Calculated properties

Crystal & Case & Functional & Remark & Energy difference from the polar Pca2_1 film, E − E$_{film}$(Pca2_1) [meV per formula unit] \\
\hline
polar orthorhombic (Pca21) Hf0.5Zr0.5O2 & clamped to the polar phase's (111) plane at 0% biaxial strain, in its own lowest orientation, one quasi-random Hf16Zr16O64 cell & PBEsol & not checked against measurements & 0.0 \\
polar orthorhombic (Pca21) ZrO$_{2}$ with Sc on 6.25% of the cation sites and compensating vacancies on 1.56% of the O sites & polar-phase (111) in-plane lattice, ε$_{∥}$ = -2%, this phase in its lowest-energy epitaxial orientation, single quasirandom Zr$_{30}$Sc$_{2}$O$_{63}$ supercell & r2SCAN & not checked against measurements & -1.2 \\
polar orthorhombic (Pca21) ZrO$_{2}$ with Sr on 3.12% of the cation sites and compensating vacancies on 1.56% of the O sites & polar-phase (111) in-plane lattice, ε$_{∥}$ = -2%, this phase in its lowest-energy epitaxial orientation, single quasirandom Zr$_{31}$SrO$_{63}$ supercell & HSE06 on r2SCAN+rVV10 geometries & not checked against measurements & 0.0 \\
Ti-doped orthorhombic Pbcn Hf$_{0.5}$Zr$_{0.5}$O$_{2}$ with 6.25% of cation sites doped & polar-phase (001) in-plane lattice, ε$_{∥}$ = 0%, this phase in its lowest-energy epitaxial orientation, single quasirandom Hf$_{15}$Zr$_{15}$Ti$_{2}$O$_{64}$ supercell & PBEsol & not checked against measurements & 80.7 \\